| Crystal | Space group | Functional | Result |
|---|---|---|---|
| Al2MgSiN4 | I-42m | DFT (r2SCAN) | field gradient Vzz (Mg) 1.38 ×10²¹ V/m²; field gradient's asymmetry (Mg) 0.00; quadrupole coupling size (Mg) 6.64 MHz; highest NQR line (Mg) 1.99 MHz; field gradient Vzz (Al) 0.73 ×10²¹ V/m²; field gradient's asymmetry (Al) 0.00 |
| Bi2Sb2Te3 | R-3m | r²SCAN+rVV10 | interband ε2 (0.5 eV) 44; interband ε2 (0.75 eV) 45; interband ε2 (1 eV) 46; interband ε2 (1.25 eV) 53; interband ε2 (1.5 eV) 60; interband ε2 (2 eV) 44 |
| Sc2RuGe2 | C2/m | DFT (r2SCAN) | nearest neighbours (Ru–Ge) 2.39 Å; nearest neighbours (Sc–Ge) 2.76 Å |
| La2Ir4InSn3 intermetallic | P-4m2 | DFT (r2SCAN) | theoretical band gap 0.0 eV |